Simulation summary

r2SCAN+rVV10 run on ordered InAs0.75P0.25 [P-43m], K interstitial defect (remark: may include the filling of a band) finished: binding energy of one added K atom = -1.40 eV, voltage for one added K atom = -1.40 V